We ran r2SCAN+U on PbMnPuO5 [C2/c] and found that its site moments (Mn) is 3.86 μB and its site moments (Pu) is 2.28 μB.